Simulation summary

Compound	Space group	Functional	Result	experiment
CaPbTi₂O₆	P4/mmm	DFT-PBE	formation energy -2.7 eV/atom	-
CoFe	R-3m	SCAN	density of states within about 0.2 eV of the Fermi level 0.717 states/eV per atom; mean Fermi velocity 3.764 10⁵ m/s; spin polarisation near the Fermi level -63.49 %; largest spin moment on one atom 2.718 μB	CoFe (CuZn type, Pm-3m): ordered moment = 3 μB (for Fe, ordered state)